Computed values

gaseous OsF4, name: osmium tetrafluoride | binary-encounter-Bethe (BEB) theory on G0W0 levels//ωB97X-D3(BJ) (remark: not checked against measurements; a ground state's spin is unsure) | 100 eV total electron ionisation (EI) cross-section: 9.51 Å² | 200 eV total electron ionisation (EI) cross-section: 8.68 Å² | 500 eV total electron ionisation (EI) cross-section: 5.73 Å² | 1000 eV total electron ionisation (EI) cross-section: 3.64 Å²
gaseous SbOBr, name: bromooxoantimony | binary-encounter-Bethe (BEB) theory on G0W0 levels//ωB97X-D3(BJ) (remark: not checked against measurements) | 100 eV total electron ionisation (EI) cross-section: 9.69 Å² | 200 eV total electron ionisation (EI) cross-section: 7.46 Å² | 500 eV total electron ionisation (EI) cross-section: 4.27 Å² | 1000 eV total electron ionisation (EI) cross-section: 2.56 Å²
gaseous LaCl2(OtBu), name: (tert-butoxo)dichlorolanthanum | binary-encounter-Bethe (BEB) theory on G0W0 levels//ωB97X-D3(BJ) (remark: not checked against measurements) | 100 eV total electron ionisation (EI) cross-section: 25.1 Å² | 200 eV total electron ionisation (EI) cross-section: 19.7 Å² | 500 eV total electron ionisation (EI) cross-section: 11.4 Å² | 1000 eV total electron ionisation (EI) cross-section: 6.87 Å²
gaseous ScCl2I, name: dichloroiodoscandium | binary-encounter-Bethe (BEB) theory on G0W0 levels//ωB97X-D3(BJ) (remark: not checked against measurements) | 100 eV total electron ionisation (EI) cross-section: 14.6 Å² | 200 eV total electron ionisation (EI) cross-section: 11.1 Å² | 500 eV total electron ionisation (EI) cross-section: 6.26 Å² | 1000 eV total electron ionisation (EI) cross-section: 3.74 Å²